CuPdZrMg in F4̄3m by OFR2 -> ΔE_f -0.41 eV per atom
Cd₃GeN in Pm3̄m by DFT (PBEsol) -> ΔE_f 0.51 eV per atom
PbBa₂S₃ in P3̄m1 by PET-MAD-S 1.6 (machine-learned potential) -> ΔE_f -1.87 eV per atom
Bi₂AsSeS in C2/m by DFT (PBEsol) -> ΔE_f -0.23 eV per atom
ZnAu₂SiS₄ in I4̄ by r2SCAN meta-GGA -> ΔE_f -0.44 eV per atom
LuLaMgSiO₆ in R3 by r2SCAN+D3(BJ)-ATM (remark: doubtful: it includes the strain energy of another functional's geometry) -> ΔE_f -3.43 eV per atom
SnPd₃ in Pmmn by PET-OMAD-S (machine-learned potential) -> ΔE_f -0.52 eV per atom
PtIrMoW in Pmmm by HSE06 hybrid DFT -> ΔE_f -0.32 eV per atom
Y3Tl3ZrTe8 in R-3m by DFT-LDA (remark: doubtful: it includes the strain energy of another functional's geometry) -> ΔE_f -0.94 eV per atom
Zn₂Mg₄S₄TeSe in Cm by PET-OMAD-S+D3(BJ) (machine-learned potential) -> ΔE_f -1.11 eV per atom
LaCu2Al in P63/mmc by WC -> ΔE_f -0.32 eV per atom
ScGeNO₂ in Imma by MACE-MPA-0 (machine-learned potential) -> ΔE_f -1.77 eV per atom
PbBa₂F₆ in Immm by WC -> ΔE_f -3.49 eV per atom
NbTa₂ZrSi₂ in Cm by r2SCAN meta-GGA -> ΔE_f -0.64 eV per atom
Ba4AsBr4Cl in Immm by HSE06 hybrid DFT -> ΔE_f -2.25 eV per atom
In₄N₂PSb in P3m1 by HSE06 hybrid DFT -> ΔE_f 0.19 eV per atom
Ti₂V₂CN in Pm by DFT (PBEsol) (remark: doubtful: it relaxed to a cell whose proportions differ from the given one's by over 8%) -> ΔE_f -0.95 eV per atom
Ni₂BaSbAs in I4mm by DFT (PBEsol) -> ΔE_f -0.60 eV per atom
Ga₃AgBa in I4mm by HSE06 hybrid DFT (remark: doubtful: it includes the strain energy of another functional's geometry) -> ΔE_f -0.37 eV per atom
PtPdNbTi₃ in I4/mmm by TPSS (remark: doubtful: it includes the strain energy of another functional's geometry) -> ΔE_f -0.50 eV per atom
W₂Co₂TiHf in Imm2 by HSE06 hybrid DFT -> ΔE_f 0.17 eV per atom
Al₃MoNbTi₃ in P4mm by optB86b-vdW (remark: doubtful: it includes the strain energy of another functional's geometry) -> ΔE_f -0.22 eV per atom
ScAgZn2 in Fm-3m by DFT (PBEsol) -> ΔE_f -0.31 eV per atom
SbS₂ in C2/m by r2SCAN+D3(BJ) -> ΔE_f -0.32 eV per atom